Relaxed structures from a DFT study of O on C's site at the Si core of the Frank partial of vacancy type in SiC (P63mc)

They can include metastable forms and reference structures, such as a clean host or a free molecule. Learned potentials proposed many of the starting structures, and made any amorphous part.

The defect in the perfect supercell (C383OSi384), relaxed in r2SCAN:
768
Lattice="15.992 -20.1532 0 15.992 20.1532 0 0 0 12.3107" pbc="T T T"
C 15.994 -18.248 0.002
C 17.769 -15.728 0
Si 15.992 -15.104 -0.001
C 10.661 -13.225 0
C 15.992 -13.22 0
C 21.323 -13.223 0
Si 14.214 -12.59 0
Si 19.547 -12.59 0
C 8.884 -10.701 0
C 14.215 -10.698 0
C 19.546 -10.697 0
Si 10.659 -10.075 0
Si 15.991 -10.073 0
Si 21.324 -10.074 0
C 10.66 -8.188 0
C 15.992 -8.186 0
C 21.323 -8.187 0
Si 7.103 -7.558 0
Si 12.436 -7.556 0
Si 17.769 -7.555 0
Si 23.101 -7.557 0
C 7.105 -5.663 0
C 12.437 -5.662 0
C 17.768 -5.661 0
C 23.1 -5.662 0
Si 5.319 -5.047 0.008
Si 10.659 -5.039 0
Si 15.991 -5.038 0
Si 21.324 -5.039 0
C 10.659 -3.15 0
C 15.991 -3.15 0
C 21.324 -3.15 0
C 26.655 -3.15 0.001
Si 3.556 -2.524 0.005
Si 8.881 -2.522 0
Si 14.214 -2.52 0
Si 19.547 -2.52 0
Si 24.88 -2.521 0.001
C 3.516 -0.616 0.01
C 8.879 -0.625 0.001
C 14.214 -0.626 0
C 19.547 -0.626 0
C 24.881 -0.625 0
C 30.236 -0.616 0.026
Si 5.324 0.003 0.006
Si 10.658 -0.002 0
Si 15.991 -0.002 0
Si 21.325 -0.002 0
Si 26.656 -0.001 0.001
C 5.326 1.892 0
C 10.659 1.886 0
C 15.991 1.885 0
C 21.324 1.886 0
C 26.655 1.889 0
Si 7.108 2.521 0
Si 12.437 2.517 0
Si 17.769 2.516 0
Si 23.1 2.518 0
C 7.106 4.415 0
C 12.437 4.411 0
C 17.769 4.41 0
C 23.101 4.412 0
C 28.431 4.418 -0.001
Si 10.661 5.036 0
Si 15.992 5.034 0
Si 21.323 5.035 0
Si 26.651 5.041 0
C 10.66 6.923 -0.001
C 15.992 6.92 0
C 21.324 6.922 0
Si 8.885 7.558 0
Si 14.215 7.553 0
Si 19.546 7.553 0
Si 24.875 7.558 0
C 14.214 9.444 0
C 19.547 9.444 -0.001
C 8.883 9.451 0
Si 10.662 10.074 0
Si 15.992 10.07 0
Si 21.321 10.073 0
C 10.66 11.962 0
C 15.992 11.953 -0.001
C 21.323 11.958 -0.001
Si 12.44 12.591 0.001
Si 16.023 15.109 0.051
Si 15.094 -17.613 1.539
C 15.104 -15.729 1.539
Si 13.323 -15.107 1.539
Si 18.659 -15.104 1.539
C 13.326 -13.222 1.539
C 18.658 -13.22 1.539
Si 11.548 -12.592 1.539
Si 16.881 -12.588 1.539
C 11.549 -10.699 1.539
C 16.88 -10.697 1.539
C 22.211 -10.699 1.539
Si 7.994 -10.077 1.539
Si 13.325 -10.074 1.539
Si 18.658 -10.073 1.539
C 7.995 -8.189 1.539
C 13.326 -8.187 1.539
C 18.657 -8.186 1.539
C 23.988 -8.188 1.539
Si 9.77 -7.557 1.539
Si 15.102 -7.555 1.539
Si 20.435 -7.555 1.539
Si 25.767 -7.558 1.539
C 9.771 -5.662 1.539
C 15.103 -5.662 1.539
C 20.434 -5.662 1.539
C 25.765 -5.663 1.539
Si 7.991 -5.041 1.539
Si 13.325 -5.039 1.539
Si 18.658 -5.038 1.539
Si 23.99 -5.04 1.539
C 13.325 -3.15 1.539
C 18.657 -3.15 1.539
C 23.989 -3.15 1.539
C 2.738 -3.147 1.539
C 7.992 -3.15 1.539
C 29.326 -3.149 1.539
Si 6.212 -2.525 1.539
Si 11.547 -2.52 1.539
Si 16.88 -2.52 1.539
Si 22.213 -2.52 1.539
Si 27.547 -2.523 1.539
C 6.209 -0.624 1.539
C 11.547 -0.625 1.539
C 16.881 -0.626 1.539
C 22.214 -0.625 1.539
C 27.549 -0.623 1.539
O 0.889 -0.322 1.539
Si 2.701 0.048 1.539
Si 7.992 -0.002 1.539
Si 13.325 -0.002 1.539
Si 18.658 -0.002 1.539
Si 23.991 -0.002 1.539
Si 29.314 0.013 1.539
C 2.662 1.905 1.539
C 7.992 1.888 1.539
C 13.325 1.886 1.539
C 18.658 1.885 1.539
C 23.99 1.887 1.539
C 29.318 1.899 1.539
Si 4.452 2.533 1.539
Si 9.772 2.518 1.539
Si 15.103 2.517 1.539
Si 20.435 2.517 1.539
Si 25.765 2.52 1.539
C 4.441 4.421 1.539
C 9.771 4.412 1.539
C 15.102 4.41 1.539
C 20.435 4.41 1.539
C 25.766 4.414 1.539
Si 7.997 5.039 1.539
Si 13.326 5.035 1.539
Si 18.657 5.034 1.539
Si 23.987 5.037 1.539
C 7.995 6.926 1.539
C 13.325 6.921 1.539
C 18.658 6.92 1.539
C 23.989 6.925 1.539
Si 6.221 7.561 1.539
Si 11.549 7.553 1.539
Si 16.88 7.553 1.539
Si 22.21 7.555 1.539
C 11.546 9.445 1.539
C 16.881 9.443 1.539
C 22.211 9.449 1.539
Si 7.997 10.077 1.539
Si 13.324 10.066 1.539
Si 18.657 10.07 1.539
C 13.32 11.947 1.539
C 18.659 11.953 1.539
Si 15.096 12.58 1.539
Si 20.433 12.596 1.539
C 15.07 14.454 1.539
C 20.426 14.479 1.539
Si 13.326 15.101 1.539
Si 18.597 15.109 1.539
Si 16.881 16.967 1.539
Si 16.023 15.109 3.026
Si 15.974 -20.105 3.111
C 15.994 -18.248 3.076
Si 17.774 -17.613 3.087
C 17.769 -15.728 3.078
Si 15.992 -15.104 3.079
C 10.661 -13.225 3.078
C 15.992 -13.22 3.078
C 21.323 -13.223 3.078
Si 14.214 -12.59 3.078
Si 19.547 -12.59 3.078
C 8.884 -10.701 3.078
C 14.215 -10.698 3.078
C 19.546 -10.697 3.078
Si 10.659 -10.075 3.078
Si 15.991 -10.073 3.078
Si 21.324 -10.074 3.078
C 10.66 -8.188 3.078
C 15.992 -8.186 3.078
C 21.323 -8.187 3.078
Si 7.103 -7.558 3.078
Si 12.436 -7.556 3.078
Si 17.769 -7.555 3.078
Si 23.101 -7.557 3.078
C 7.105 -5.663 3.078
C 12.437 -5.662 3.078
C 17.768 -5.661 3.078
C 23.1 -5.662 3.078
Si 5.319 -5.047 3.07
Si 10.659 -5.039 3.078
Si 15.991 -5.038 3.078
Si 21.324 -5.039 3.078
Si 26.656 -5.042 3.079
C 10.659 -3.15 3.078
C 15.991 -3.15 3.078
C 21.324 -3.15 3.078
C 26.655 -3.15 3.077
C 5.332 -3.149 3.082
Si 3.556 -2.524 3.073
Si 8.881 -2.522 3.077
Si 14.214 -2.52 3.078
Si 19.547 -2.52 3.078
Si 24.88 -2.521 3.077
C 3.516 -0.616 3.067
C 8.879 -0.625 3.077
C 14.214 -0.626 3.078
C 19.547 -0.626 3.078
C 24.881 -0.625 3.078
C 30.236 -0.616 3.053
Si 5.324 0.003 3.072
Si 10.658 -0.002 3.078
Si 15.991 -0.002 3.078
Si 21.325 -0.002 3.078
Si 26.656 -0.001 3.077
C 5.326 1.892 3.078
C 10.659 1.886 3.078
C 15.991 1.885 3.078
C 21.324 1.886 3.078
C 26.655 1.889 3.078
Si 7.108 2.521 3.078
Si 12.437 2.517 3.078
Si 17.769 2.516 3.078
Si 23.1 2.518 3.078
Si 28.427 2.526 3.079
C 7.106 4.415 3.078
C 12.437 4.411 3.078
C 17.769 4.41 3.078
C 23.101 4.412 3.078
C 28.431 4.418 3.078
Si 5.333 5.044 3.079
Si 10.661 5.036 3.078
Si 15.992 5.034 3.078
Si 21.323 5.035 3.078
Si 26.651 5.041 3.078
C 10.66 6.923 3.078
C 15.992 6.92 3.078
C 21.324 6.922 3.078
Si 8.885 7.558 3.078
Si 14.215 7.553 3.078
Si 19.546 7.553 3.078
Si 24.875 7.558 3.078
C 14.214 9.444 3.078
C 19.547 9.444 3.078
C 8.883 9.451 3.078
Si 10.662 10.074 3.078
Si 15.992 10.07 3.078
Si 21.321 10.073 3.078
C 10.66 11.962 3.078
C 15.992 11.953 3.079
C 21.323 11.958 3.079
Si 12.441 12.591 3.077
Si 17.773 12.579 3.085
C 12.435 14.488 3.079
C 17.787 14.453 3.107
C 15.957 17.007 3.14
Si 14.22 17.629 3.083
Si 15.099 -17.62 4.625
C 15.105 -15.732 4.617
Si 13.325 -15.109 4.617
Si 18.66 -15.106 4.619
C 13.327 -13.223 4.617
C 18.658 -13.221 4.617
Si 11.548 -12.593 4.617
Si 16.881 -12.589 4.617
C 11.55 -10.7 4.617
C 16.88 -10.697 4.617
C 22.211 -10.699 4.617
Si 7.994 -10.077 4.617
Si 13.325 -10.074 4.617
Si 18.658 -10.073 4.617
C 7.996 -8.189 4.616
C 13.326 -8.187 4.617
C 18.657 -8.186 4.617
C 23.988 -8.188 4.617
Si 9.771 -7.557 4.617
Si 15.102 -7.555 4.617
Si 20.435 -7.555 4.617
Si 25.767 -7.558 4.617
C 9.772 -5.662 4.617
C 15.103 -5.662 4.617
C 20.434 -5.662 4.617
C 25.765 -5.663 4.617
Si 7.992 -5.041 4.615
Si 13.325 -5.038 4.617
Si 18.658 -5.038 4.617
Si 23.99 -5.04 4.617
C 13.325 -3.15 4.617
C 18.657 -3.15 4.617
C 23.99 -3.15 4.616
C 2.663 -3.149 4.612
C 7.995 -3.15 4.618
C 29.316 -3.149 4.617
Si 6.217 -2.526 4.616
Si 11.547 -2.52 4.617
Si 16.88 -2.52 4.617
Si 22.213 -2.52 4.617
Si 27.545 -2.526 4.617
C 0.897 -0.616 4.584
C 6.206 -0.625 4.612
C 11.546 -0.625 4.616
C 16.88 -0.626 4.617
C 22.214 -0.625 4.617
C 27.555 -0.625 4.61
Si 2.668 0.014 4.623
Si 7.99 -0.002 4.614
Si 13.325 -0.002 4.617
Si 18.658 -0.002 4.617
Si 23.991 -0.002 4.617
Si 29.328 0.003 4.617
C 2.666 1.9 4.619
C 7.992 1.888 4.616
C 13.325 1.886 4.617
C 18.658 1.885 4.617
C 23.99 1.887 4.617
C 29.322 1.891 4.615
Si 4.446 2.527 4.62
Si 9.772 2.518 4.617
Si 15.103 2.517 4.617
Si 20.435 2.517 4.617
Si 25.765 2.519 4.617
C 4.442 4.42 4.617
C 9.771 4.412 4.617
C 15.102 4.41 4.617
C 20.435 4.41 4.617
C 25.766 4.414 4.617
Si 7.997 5.039 4.617
Si 13.326 5.035 4.617
Si 18.657 5.034 4.617
Si 23.988 5.037 4.617
C 7.995 6.927 4.617
C 13.326 6.922 4.617
C 18.658 6.92 4.617
C 23.989 6.925 4.617
Si 6.221 7.561 4.617
Si 11.55 7.556 4.617
Si 16.88 7.553 4.617
Si 22.21 7.555 4.617
C 11.549 9.449 4.617
C 16.881 9.444 4.617
C 22.212 9.448 4.617
Si 7.997 10.077 4.617
Si 13.328 10.073 4.616
Si 18.659 10.065 4.62
C 18.661 11.946 4.622
C 13.326 11.959 4.616
Si 15.105 12.596 4.617
Si 20.433 12.59 4.617
C 15.109 14.479 4.61
C 20.437 14.487 4.619
Si 13.341 15.106 4.612
Si 18.658 15.101 4.618
Si 16.875 17.629 4.617
Si 15.992 15.106 6.144
Si 15.99 -20.15 6.154
C 15.995 -18.261 6.154
Si 17.771 -17.625 6.159
C 17.769 -15.733 6.156
Si 15.993 -15.108 6.157
C 10.662 -13.227 6.155
C 15.992 -13.222 6.156
C 21.323 -13.224 6.156
Si 14.214 -12.591 6.156
Si 19.547 -12.59 6.156
C 8.885 -10.702 6.155
C 14.215 -10.698 6.155
C 19.546 -10.698 6.155
Si 10.66 -10.076 6.155
Si 15.991 -10.073 6.156
Si 21.324 -10.074 6.156
C 10.661 -8.188 6.155
C 15.992 -8.186 6.155
C 21.323 -8.187 6.155
Si 7.106 -7.559 6.155
Si 12.437 -7.556 6.155
Si 17.769 -7.555 6.155
Si 23.101 -7.556 6.156
C 7.108 -5.664 6.156
C 12.437 -5.662 6.155
C 17.768 -5.662 6.155
C 23.1 -5.662 6.156
Si 5.33 -5.043 6.154
Si 10.659 -5.039 6.155
Si 15.991 -5.038 6.155
Si 21.324 -5.039 6.156
Si 26.658 -5.041 6.155
C 5.329 -3.15 6.156
C 10.66 -3.15 6.156
C 15.991 -3.15 6.155
C 21.324 -3.15 6.155
C 26.654 -3.15 6.156
Si 3.552 -2.524 6.153
Si 8.882 -2.521 6.155
Si 14.214 -2.52 6.155
Si 19.547 -2.52 6.155
Si 24.879 -2.521 6.156
C 3.55 -0.622 6.154
C 8.878 -0.625 6.154
C 14.213 -0.626 6.155
C 19.548 -0.626 6.156
C 24.884 -0.625 6.154
C 30.213 -0.624 6.152
Si 5.328 0 6.156
Si 10.657 -0.002 6.155
Si 15.991 -0.002 6.155
Si 21.325 -0.002 6.156
Si 26.66 -0.002 6.154
C 5.329 1.89 6.156
C 10.659 1.887 6.155
C 15.991 1.885 6.155
C 21.324 1.886 6.155
C 26.657 1.887 6.155
Si 7.108 2.521 6.156
Si 12.437 2.517 6.155
Si 17.768 2.516 6.155
Si 23.101 2.517 6.156
Si 28.43 2.521 6.156
C 7.107 4.415 6.156
C 12.437 4.411 6.155
C 17.768 4.409 6.155
C 23.101 4.411 6.156
C 28.432 4.415 6.155
Si 5.333 5.043 6.156
Si 10.661 5.037 6.156
Si 15.991 5.034 6.155
Si 21.323 5.035 6.155
Si 26.653 5.039 6.156
C 10.661 6.925 6.156
C 15.991 6.921 6.156
C 21.324 6.921 6.156
Si 8.886 7.558 6.155
Si 14.215 7.555 6.155
Si 19.546 7.551 6.157
Si 24.876 7.557 6.155
C 14.215 9.448 6.156
C 19.548 9.443 6.158
C 8.885 9.452 6.155
Si 10.663 10.076 6.155
Si 15.994 10.072 6.156
Si 21.322 10.072 6.156
C 10.662 11.964 6.155
C 15.994 11.958 6.156
C 21.324 11.961 6.156
Si 12.442 12.595 6.154
Si 17.77 12.589 6.154
C 12.441 14.491 6.154
C 17.771 14.487 6.158
C 15.996 17.005 6.158
Si 14.22 17.627 6.152
Si 15.103 -17.63 7.694
C 15.105 -15.736 7.694
Si 13.326 -15.112 7.694
Si 18.659 -15.108 7.694
C 13.327 -13.225 7.694
C 18.658 -13.222 7.694
Si 11.549 -12.594 7.694
Si 16.881 -12.59 7.694
C 11.55 -10.7 7.694
C 16.881 -10.697 7.694
C 22.211 -10.699 7.694
Si 7.995 -10.078 7.694
Si 13.325 -10.074 7.694
Si 18.658 -10.073 7.694
C 7.997 -8.19 7.694
C 13.326 -8.187 7.694
C 18.657 -8.186 7.694
C 23.989 -8.188 7.694
Si 9.771 -7.557 7.694
Si 15.102 -7.555 7.694
Si 20.435 -7.556 7.694
Si 25.768 -7.557 7.694
C 9.773 -5.663 7.694
C 15.103 -5.662 7.694
C 20.434 -5.662 7.694
C 25.766 -5.662 7.694
Si 7.995 -5.041 7.694
Si 13.325 -5.038 7.694
Si 18.657 -5.038 7.694
Si 23.991 -5.039 7.694
C 7.994 -3.15 7.694
C 13.325 -3.15 7.694
C 18.657 -3.15 7.694
C 2.667 -3.15 7.694
C 23.989 -3.15 7.694
C 29.322 -3.149 7.694
Si 6.216 -2.522 7.694
Si 11.548 -2.52 7.694
Si 16.88 -2.52 7.694
Si 22.213 -2.52 7.694
Si 27.546 -2.523 7.694
C 0.891 -0.625 7.694
C 6.214 -0.624 7.694
C 11.545 -0.625 7.694
C 16.88 -0.626 7.694
C 22.216 -0.625 7.694
C 27.548 -0.625 7.694
Si 2.666 0.001 7.694
Si 7.993 -0.001 7.694
Si 13.324 -0.002 7.694
Si 18.658 -0.002 7.694
Si 23.993 -0.002 7.694
Si 29.322 -0.002 7.694
C 2.665 1.892 7.694
C 7.994 1.888 7.694
C 13.325 1.886 7.694
C 18.658 1.885 7.694
C 23.991 1.886 7.694
C 29.322 1.889 7.694
Si 4.443 2.523 7.694
Si 9.772 2.519 7.694
Si 15.102 2.517 7.694
Si 20.435 2.517 7.694
Si 25.766 2.518 7.694
C 4.442 4.417 7.694
C 9.771 4.413 7.694
C 15.102 4.41 7.694
C 20.435 4.41 7.694
C 25.767 4.413 7.694
Si 7.997 5.039 7.694
Si 13.326 5.036 7.694
Si 18.657 5.033 7.694
Si 23.988 5.037 7.694
C 7.996 6.927 7.694
C 13.326 6.923 7.694
C 18.657 6.919 7.694
C 23.989 6.924 7.694
Si 6.221 7.561 7.694
Si 11.551 7.557 7.694
Si 16.881 7.553 7.694
Si 22.211 7.555 7.694
C 16.882 9.446 7.694
C 22.213 9.448 7.694
C 11.55 9.451 7.694
Si 7.998 10.078 7.694
Si 13.329 10.075 7.694
Si 18.658 10.071 7.694
C 13.328 11.963 7.694
C 18.659 11.959 7.694
Si 15.107 12.595 7.694
Si 20.434 12.592 7.694
C 15.107 14.491 7.694
C 20.435 14.489 7.694
Si 13.332 15.11 7.694
Si 18.654 15.109 7.694
Si 16.881 17.622 7.694
Si 15.99 -20.15 9.235
C 15.994 -18.261 9.234
Si 17.771 -17.625 9.23
C 17.769 -15.733 9.233
Si 15.993 -15.108 9.231
C 10.662 -13.227 9.233
C 15.992 -13.222 9.233
C 21.323 -13.224 9.233
Si 14.214 -12.591 9.233
Si 19.547 -12.59 9.232
C 8.885 -10.702 9.233
C 14.215 -10.698 9.233
C 19.546 -10.698 9.233
Si 10.66 -10.076 9.233
Si 15.991 -10.073 9.233
Si 21.324 -10.074 9.233
C 10.661 -8.188 9.233
C 15.992 -8.186 9.233
C 21.323 -8.187 9.233
Si 7.106 -7.559 9.233
Si 12.437 -7.556 9.233
Si 17.769 -7.555 9.233
Si 23.101 -7.556 9.233
C 7.108 -5.664 9.232
C 12.437 -5.662 9.233
C 17.768 -5.662 9.233
C 23.1 -5.662 9.233
Si 5.33 -5.043 9.234
Si 10.659 -5.039 9.233
Si 15.991 -5.038 9.233
Si 21.324 -5.039 9.233
Si 26.658 -5.041 9.234
C 5.329 -3.15 9.233
C 10.66 -3.15 9.233
C 15.991 -3.15 9.233
C 21.324 -3.15 9.233
C 26.654 -3.15 9.233
Si 3.551 -2.524 9.235
Si 8.882 -2.521 9.233
Si 14.214 -2.52 9.233
Si 19.547 -2.52 9.233
Si 24.879 -2.521 9.233
C 3.55 -0.622 9.235
C 8.878 -0.625 9.235
C 14.213 -0.626 9.233
C 19.548 -0.626 9.233
C 24.884 -0.625 9.235
C 30.213 -0.624 9.237
Si 5.328 0 9.233
Si 10.657 -0.002 9.234
Si 15.991 -0.002 9.233
Si 21.325 -0.002 9.233
Si 26.66 -0.002 9.235
C 5.329 1.89 9.233
C 10.659 1.887 9.233
C 15.991 1.885 9.233
C 21.324 1.886 9.233
C 26.657 1.887 9.234
Si 7.108 2.521 9.233
Si 12.437 2.517 9.233
Si 17.768 2.516 9.233
Si 23.101 2.517 9.233
Si 28.43 2.521 9.232
C 7.107 4.415 9.233
C 12.437 4.411 9.233
C 17.768 4.409 9.233
C 23.101 4.411 9.233
C 28.432 4.415 9.233
Si 5.333 5.043 9.232
Si 10.661 5.037 9.233
Si 15.991 5.034 9.233
Si 21.323 5.035 9.233
Si 26.653 5.039 9.233
C 10.661 6.925 9.233
C 15.991 6.921 9.233
C 21.324 6.921 9.233
Si 8.886 7.558 9.233
Si 14.215 7.555 9.233
Si 19.546 7.551 9.232
Si 24.876 7.557 9.233
C 14.215 9.448 9.233
C 19.548 9.443 9.231
C 8.885 9.452 9.233
Si 10.663 10.076 9.233
Si 15.994 10.072 9.233
Si 21.322 10.072 9.232
C 10.662 11.964 9.233
C 15.994 11.958 9.232
C 21.324 11.961 9.232
Si 12.442 12.595 9.234
Si 17.77 12.589 9.234
C 12.441 14.491 9.234
C 17.771 14.487 9.231
Si 15.992 15.106 9.244
C 15.996 17.005 9.231
Si 14.22 17.627 9.237
Si 15.099 -17.62 10.763
C 15.105 -15.732 10.772
Si 13.325 -15.109 10.771
Si 18.66 -15.106 10.769
C 13.327 -13.223 10.772
C 18.658 -13.221 10.772
Si 11.548 -12.593 10.772
Si 16.881 -12.589 10.771
C 11.55 -10.7 10.772
C 16.88 -10.697 10.772
C 22.211 -10.699 10.772
Si 7.994 -10.077 10.772
Si 13.325 -10.074 10.772
Si 18.658 -10.073 10.772
C 7.996 -8.189 10.772
C 13.326 -8.187 10.772
C 18.657 -8.186 10.772
C 23.988 -8.188 10.772
Si 9.771 -7.557 10.772
Si 15.102 -7.555 10.772
Si 20.435 -7.555 10.772
Si 25.767 -7.558 10.772
C 9.772 -5.662 10.772
C 15.103 -5.662 10.772
C 20.434 -5.662 10.772
C 25.765 -5.663 10.771
Si 7.992 -5.041 10.773
Si 13.325 -5.038 10.772
Si 18.658 -5.038 10.772
Si 23.99 -5.04 10.772
C 13.325 -3.15 10.772
C 18.657 -3.15 10.772
C 23.99 -3.15 10.772
C 2.663 -3.149 10.776
C 7.995 -3.15 10.771
C 29.316 -3.149 10.772
Si 6.217 -2.526 10.772
Si 11.547 -2.52 10.772
Si 16.88 -2.52 10.772
Si 22.213 -2.52 10.772
Si 27.545 -2.526 10.772
C 0.897 -0.616 10.805
C 6.206 -0.625 10.777
C 11.546 -0.625 10.772
C 16.88 -0.626 10.772
C 22.214 -0.625 10.772
C 27.555 -0.625 10.778
Si 2.668 0.014 10.765
Si 7.99 -0.002 10.774
Si 13.325 -0.002 10.772
Si 18.658 -0.002 10.772
Si 23.991 -0.002 10.772
Si 29.328 0.003 10.772
C 2.666 1.9 10.77
C 7.992 1.888 10.772
C 13.325 1.886 10.772
C 18.658 1.885 10.772
C 23.99 1.887 10.772
C 29.322 1.891 10.774
Si 4.445 2.527 10.769
Si 9.772 2.518 10.772
Si 15.103 2.517 10.772
Si 20.435 2.517 10.772
Si 25.765 2.519 10.772
C 4.442 4.42 10.772
C 9.771 4.412 10.772
C 15.102 4.41 10.772
C 20.435 4.41 10.772
C 25.766 4.414 10.772
Si 7.997 5.039 10.771
Si 13.326 5.035 10.772
Si 18.657 5.034 10.772
Si 23.988 5.037 10.772
C 7.995 6.927 10.772
C 13.326 6.922 10.771
C 18.658 6.92 10.771
C 23.989 6.925 10.772
Si 6.221 7.561 10.771
Si 11.55 7.556 10.772
Si 16.88 7.553 10.771
Si 22.21 7.555 10.772
C 11.549 9.449 10.772
C 16.881 9.444 10.771
C 22.212 9.448 10.771
Si 7.997 10.077 10.772
Si 13.328 10.073 10.772
Si 18.659 10.065 10.769
C 18.661 11.946 10.766
C 13.326 11.959 10.772
Si 15.105 12.596 10.772
Si 20.433 12.59 10.772
C 15.109 14.479 10.779
C 20.437 14.487 10.769
Si 13.341 15.106 10.777
Si 18.658 15.101 10.77
Si 16.875 17.629 10.772
C 15.957 17.007 12.249
Si 15.974 -20.105 12.278
Si 17.774 -17.613 12.302
Si 26.656 -5.042 12.309
C 5.332 -3.149 12.307
Si 28.427 2.526 12.309
Si 5.333 5.044 12.309
Si 17.773 12.579 12.303
C 12.435 14.488 12.309
C 17.787 14.453 12.281
Si 14.22 17.629 12.305
